First-principles data

[PET-OMAD-S+D3(BJ) (machine-learned potential)] layered LiCoO₂, -1% isotropic strain within the (101̄0) plane: energy relative to the unstrained structure = 1.782 meV/atom, average in-plane stress (σxx + σyy)/2 (tensile > 0) = -3.720 GPa
[SCAN] rock-salt BaSe in Fm-3m, -2% biaxial strain in the (001) plane: energy relative to the unstrained structure = 10.67 meV/atom, average in-plane stress (σxx + σyy)/2 (tensile > 0) = -2.288 GPa
[PBEsol] wurtzite BP in P63mc, -1% biaxial strain in the (0001) plane: energy relative to the unstrained structure = 3.524 meV/atom, average in-plane stress (σxx + σyy)/2 (tensile > 0) = -4.925 GPa
[PET-OMat-S (machine-learned potential)] MgZnSSe in Pmm2, +1.6% biaxial strain in the (010) plane: energy relative to the unstrained structure = 3.734 meV/atom, average in-plane stress (σxx + σyy)/2 (tensile > 0) = 1.564 GPa
[LAK] K2PtBr4 in P4/mmm, +2% biaxial strain in the (001) plane, other dimensions held: energy relative to the unstrained structure = 2.876 meV/atom, average in-plane stress (σxx + σyy)/2 (tensile > 0) = 0.727 GPa
[r2SCAN+D3(BJ)] MgGeN₂ in P3m1, +0.75% isotropic strain within the (0001) plane: energy relative to the unstrained structure = 1.408 meV/atom, average in-plane stress (σxx + σyy)/2 (tensile > 0) = 2.562 GPa
[PBEsol] α-quartz SiO₂ in P3₁21, +2.4% isotropic strain within the (0001) plane: energy relative to the unstrained structure = 2.517 meV/atom, average in-plane stress (σxx + σyy)/2 (tensile > 0) = 1.654 GPa
[MEAM (force field)] Ti in Fm3̄m, (111) plane strained biaxially by +1.6%, remaining dimensions unchanged: energy relative to the unstrained structure = 6.967 meV/atom, average in-plane stress (σxx + σyy)/2 (tensile > 0) = 3.802 GPa
[PBE] Li₂CaGeO₄ in I4̄2m, +4.5% isotropic strain within the (001) plane: energy relative to the unstrained structure = 18.65 meV/atom, average in-plane stress (σxx + σyy)/2 (tensile > 0) = 5.634 GPa
[PET-OMAD-S (machine-learned potential)] calcite CaCO₃, +3% [0001] uniaxial strain: energy relative to the unstrained structure = 1.903 meV/atom, σ (uniaxial, tension positive) = 1.698 GPa
[RPBE] cubic BaF₂, (111) plane strained biaxially by -3%, remaining dimensions unchanged: energy relative to the unstrained structure = 14.94 meV/atom, average in-plane stress (σxx + σyy)/2 (tensile > 0) = -4.144 GPa
[MACE-MPA-0 (machine-learned potential)] IrO2 in P42/mnm, -2.25% biaxial strain in the (100) plane: energy relative to the unstrained structure = 8.292 meV/atom, average in-plane stress (σxx + σyy)/2 (tensile > 0) = -5.215 GPa
[PBEsol+D3] CaAlSiH in P3m1, (0001) plane strained biaxially by -3%, remaining dimensions unchanged: energy relative to the unstrained structure = 21.48 meV/atom, average in-plane stress (σxx + σyy)/2 (tensile > 0) = -7.255 GPa
[RPBE] α-GeTe in R3m, +1% biaxial strain in the (11-20) plane: energy relative to the unstrained structure = 0.921 meV/atom, average in-plane stress (σxx + σyy)/2 (tensile > 0) = 0.531 GPa
[PBEsol] MgHgS₂ in P4̄m2, +2% isotropic strain within the (001) plane: energy relative to the unstrained structure = 2.595 meV/atom, average in-plane stress (σxx + σyy)/2 (tensile > 0) = 0.883 GPa
[MACE-MPA-0 (machine-learned potential)] L12 Pt3In in Pm-3m, -1.5% biaxial strain in the (001) plane: energy relative to the unstrained structure = 4.704 meV/atom, average in-plane stress (σxx + σyy)/2 (tensile > 0) = -3.082 GPa